rhombohedral chromium platinum tin antimonide (Cr2Pt2SnSb) in R3m / SCAN (remark: not the ground state) / net magnetization: 1.09 μB per atom
In2GaAlSb4 in Fmm2, -0.75% biaxial strain in the (001) plane / PBE / lattice parameter a: 9.034 Å / b: 18.06 Å / unit cell dimension c: 12.93 Å / D_calc: 5.120 g/cm3 / mean nearest-neighbor separation: 2.734 Å / shortest bond length from Al to its first coordination sphere: 2.695 Å